BaP8 (barium phosphide) in P-1 by DFT (r2SCAN) -> elastic tensor component C45 -4.1 GPa, elastic tensor component C46 -10.7 GPa, elastic tensor component C56 -0.7 GPa